DFT results

Within GGA-PBEsol, rhombohedral MgPb<sub>3</sub>SnS<sub>5</sub> in #160 (uniaxial strain ε = -3.6% along [0001]) (remark: without LO-TO splitting) is found to have an ω<sub>max</sub>(Γ) of 271 1/cm.

Within PET-MAD-S 1.6 (machine-learned potential), Ta2W4Mo in R-3m (+1.6% uniaxial strain along [0001]) (remark: without LO-TO splitting) is found to have an ω<sub>max</sub>(Γ) of 206 1/cm.

Within GGA-PBEsol, GaBNP in P3m1 (-2.4% biaxial strain in the (0001) plane) (remark: without LO-TO splitting) is found to have an ω<sub>max</sub>(Γ) of 911 1/cm.

monoclinic AuAg<sub>2</sub> in #12 was studied in EAM (force field) (remark: without LO-TO splitting), where its ω<sub>max</sub>(Γ) equals 168 1/cm.

Within MACE-MPA-0 (machine-learned potential), cubic TaNbCr<sub>4</sub> in #216 (remark: without LO-TO splitting) is found to have an ω<sub>max</sub>(Γ) of 292 1/cm.

Cd5Hg2S6Se in Imm2 was studied in r²SCAN (remark: without LO-TO splitting), where its ω<sub>max</sub>(Γ) equals 286 1/cm.

tetragonal K<sub>5</sub>AuO<sub>2</sub>S in #123 was studied in HSE03+SOC (remark: without LO-TO splitting), where its ω<sub>max</sub>(Γ) equals 617 1/cm.

Within LDA, trigonal Pb<sub>3</sub>ZnS<sub>3</sub>Se in #156 (remark: without LO-TO splitting) is found to have an ω<sub>max</sub>(Γ) of 306 1/cm.